Simulation summary

Calculations on the transition structure for formation of NbBr4Cl and BBrCl2 via gas-phase ligand exchange of NbBr5 with BCl3 (singlet path, step 1 of 2) with ωB97X-D3(BJ) yield a length of the Nb–Br bond that is cleaved in the reaction of 2.56 Å, a bond order (Mayer) of the Nb–Br bond broken on going from reactants to products of 0.87, a length of the B–Cl bond that is cleaved in the reaction of 1.84 Å, a bond order (Mayer) of the B–Cl bond broken on going from reactants to products of 0.97, a niobium–chlorine distance for the bond that the reaction forms of 2.73 Å and a MBO(Nb–Cl) for the bond formed during the reaction of 0.44.
With r²SCAN on r²SCAN+rVV10 geometries, we obtain for a surface Mo atom (bonded to 10 Mo, and to O, W and Cl of the adsorbate; level with the adsorbate-free surface's top heavy atom; one of 2 alike) beside intact adsorbed WOCl4 on clean (110) surface of molybdenum (coverage 0.89 per nm²) (remark: partly dissociated, with a bond stretched by over 18%; at best metastable, as a reacted form is lower) a net Bader charge of the molybdenum atom in the ground state of 0.32 e, a QTAIM charge of Mo in the presence of the core hole, including the hole's charge of -0.14 e and a range (max − min) of Mo 3d5/2 shifts over like atoms in the initial-state approximation of 0.20 eV.
With LAK on r²SCAN geometries, we obtain for Zn-substituted GaAlAs2 (P-4m2, 12.5% of the Ga sublattice, dopant concentration 1.4×10²¹ cm⁻³) (ordered alloy, periodic array of neutral dopants, at the undoped r2SCAN lattice, no spin-orbit coupling) (remark: the same calculation in HSE06 missed its lab check) a theoretical Eg(doped) − Eg(undoped), taken between host-like band edges of 0.024 eV.
With rev-vdW-DF2, we obtain for an ordered monolayer of the amine C8H19N (R-NH2 → RNH2*, R = octyl) on bare GaN(10-10) (2.43 molecules per nm², 2 per cell) (remark: not checked against measurements; protons moved, so the layer isn't quite the equation's product) an energy change per molecule on reaction of the gas with the uncoated surface (negative if energy is released) of -2.42 eV and a reaction energy per unit area relative to the uncoated surface and gas-phase molecules (negative = favorable) of -5.9 eV/nm².
Calculations on layered hexagonal AlN alloyed with Mg and Sn (25% and 25% of the cation sublattice, respectively), flat layers imposed (stress-free, one quasi-random Al24Mg12Sn12N48 cell) with r²SCAN+rVV10 (remark: not checked against measurements) yield a unit-cell parameter a of 3.459 Å and a c lattice parameter of 4.389 Å.
With r²SCAN+rVV10//rev-vdW-DF2, we obtain for the reaction Al(N(CH3)2)Br2* → Al(N(CH3)2)Br* + Br* on Al-terminated D023-ZrAl3(110) (remark: the same calculation in rev-vdW-DF2 missed its lab check) an activation energy from the adsorbed reactant of 0.09 eV and an apparent activation energy relative to the gas-phase reactant of -2.81 eV.
Calculations on Ni diffusing by the vacancy mechanism in TiRu (Pm-3m) (on Ti's site, paired with a vacancy of Ti, rich limits set by the pure elements or spontaneous vacancies, ignoring other compounds) with RPBE on r²SCAN geometries (remark: the same calculation in r2SCAN missed its lab check; an upper bound; diffusion in real samples may be far faster) yield a diffusion activation energy at the equilibrium vacancy concentration under Ru-rich conditions of 4.51 eV and a diffusion activation energy at the equilibrium vacancy concentration under Ti-rich conditions of 5.99 eV.
With RPBE on r²SCAN geometries, we obtain for Y_Ta in a-Ta50Si20N30 (mean over sites) (remark: not checked against measurements; a learned potential made the glass) a substitution energy with bulk Y and bulk Ta as reference states of -0.19 eV.
With transition-state theory on ωB97M-V//r²SCAN+rVV10, we obtain for the reaction O-H* + Ti(NMe2)4 → O-Ti(NMe2)3* + HNMe2 (first ligand exchange) on hydroxylated bixbyite Y2O3(111), with 3.1 bridging OH per nm² (1.94 nm² cell) (remark: r2SCAN+rVV10 missed its lab check on barriers; a higher saddle may lie on the way; other bonds change too) a log10 of the rate coefficient in s⁻¹ for crossing the barrier out of the adsorbed state at 100 °C of -3.7, a log10 of the rate coefficient in s⁻¹ for crossing the barrier out of the adsorbed state at 200 °C of -0.1, a log10 of the rate coefficient in s⁻¹ for crossing the barrier out of the adsorbed state at 300 °C of 2.2 and a log10 of the rate coefficient in s⁻¹ for crossing the barrier out of the adsorbed state at 400 °C of 3.8.
With PBEsol on HSE06 geometries, we obtain for Sc_Si–O_C in 4H-SiC (P63mc) (4H polytype, charge 0, spin 1/2, on the hexagonal site of C and the quasi-cubic site of Si, about C1 symmetry, nucleus: Si with 4 C at 1.87 to 1.89 Å, 2.92 Å from the atom with the most spin) a net unpaired spin inside the atomic Voronoi polyhedron of 0.030 electrons.
Calculations on Hg_Sn in rutile SnO2 (P42/mnm) (in its lowest form at each charge) with DD-r²SCAN (remark: the supercell may bias an open shell's anisotropy; not checked against measurements) yield a minimum principal component of the elastic dipole tensor, charge state +1, Fermi level at the valence band maximum (positive for expansion) of -4.6 eV, an intermediate principal double-force moment of the defect (elastic dipole, positive = expansive), charge +1, Fermi level at the top of the valence band of 2.1 eV and a largest principal value of the elastic dipole tensor in charge state +1 with the Fermi level at the VBM (positive for lattice expansion) of 9.1 eV.
With PBEsol, we obtain for one Fe adatom at the A step of Cu(111), the step with a square microfacet (remark: the same calculation in r2SCAN+rVV10 missed its lab check on metal adatoms) an E_ads(step foot) relative to the gas-phase atom (negative = exothermic) of -4.090 eV.